When TaMoIrRh [Pmmm, #47] (constrained to the WMoIrRh lattice) is calculated with DFT (r2SCAN), the density of states within about 0.2 eV of the Fermi energy is 0.732 states/eV per atom, the arithmetic mean of the Voigt and Reuss shear moduli is 144.2 GPa, the Young's modulus (Voigt–Reuss–Hill average) is 378.2 GPa, the Poisson's ratio (Hill) is 0.311, the polycrystalline longitudinal sound velocity is 5.704 km/s and the v_t (polycrystal) is 2.987 km/s. We ran DFT (LDA) on ordered Sn0.5Ge0.5Pb2 [Cm, #8] (under 2 GPa) and found that its density of states within about 0.2 eV of the Fermi energy is 0.207 states/eV per atom. When Nb2VS2Se4 [P3m1] is calculated with rev-vdW-DF2, the density of states within about 0.2 eV of the Fermi energy is 0.830 states/eV per atom, the spin polarization near the Fermi level is -16.84 % and the maximum site-projected spin moment is 0.708 μ_B. When ReSTe [P-6m2, #187] is calculated with DFT (PBEsol), the density of states within about 0.2 eV of the Fermi energy is 0.848 states/eV per atom. When V4GaPb [P4/mmm, #123] (constrained to the V4GaGe lattice) is calculated with DFT (LDA), the density of states within about 0.2 eV of the Fermi energy is 0.651 states/eV per atom. We ran DFT (r2SCAN) on ZrNiGe2 [P4/nmm, #129] (remark: doubtful) and found that its density of states within about 0.2 eV of the Fermi energy is 0.597 states/eV per atom. When Al [Pm-3n, #223] is calculated with hybrid DFT (HSE06), the density of states within about 0.2 eV of the Fermi energy is 0.320 states/eV per atom. We ran DFT (PBEsol) on Zr4C2NO [R-3m, #166] and found that its density of states within about 0.2 eV of the Fermi energy is 0.328 states/eV per atom. We ran DFT (r2SCAN) on Cu2NiAl2B2 [Cmmm, #65] and found that its density of states within about 0.2 eV of the Fermi energy is 0.285 states/eV per atom. When MoSn2S4Se2 [C2/m, #12] (+1% equibiaxial strain in (001)) is calculated with rev-vdW-DF2, the density of states within about 0.2 eV of the Fermi energy is 0.480 states/eV per atom, the spin polarization near the Fermi level is 29.17 %, the maximum site-projected spin moment is 0.611 μ_B, the elastic strain energy is 1.650 meV per atom and the average in-plane stress (tensile positive) is 1.157 GPa. When Zr2MnSi2 [C2/m, #12] is calculated with DFT (r2SCAN), the density of states within about 0.2 eV of the Fermi energy is 0.729 states/eV per atom, the arithmetic mean of the Voigt and Reuss shear moduli is 95.48 GPa, the Young's modulus (Voigt–Reuss–Hill average) is 239.3 GPa, the Poisson's ratio (Hill) is 0.253, the polycrystalline longitudinal sound velocity is 6.939 km/s and the v_t (polycrystal) is 3.989 km/s. When WMo2Ni2 [I4mm, #107] (under uniaxial strain of -1.6% in the [001] direction) is calculated with WC, the density of states within about 0.2 eV of the Fermi energy is 0.349 states/eV per atom. We ran hybrid DFT (HSE06) on Sc2Sb [P4/nmm, #129] and found that its density of states within about 0.2 eV of the Fermi energy is 0.498 states/eV per atom. We ran DFT (PBEsol) on Rh4Ni3 [Cm] (at 7.5 GPa) and found that its density of states within about 0.2 eV of the Fermi energy is 1.601 states/eV per atom, its spin polarization near the Fermi level is -8.32 % and its maximum site-projected spin moment is 0.440 μ_B. When TaW6Co [P4/mmm, #123] (constrained to the TaW6Mo lattice) is calculated with r2SCAN+rVV10, the density of states within about 0.2 eV of the Fermi energy is 0.497 states/eV per atom, the spin polarization near the Fermi level is 8.76 % and the maximum site-projected spin moment is 1.826 μ_B. We ran v2-sregTM on CrSn2 [P6222, #180] (+1.5% equibiaxial strain in (0001)) and found that its density of states within about 0.2 eV of the Fermi energy is 0.633 states/eV per atom, its spin polarization near the Fermi level is 0.93 % and its maximum site-projected spin moment is 2.984 μ_B.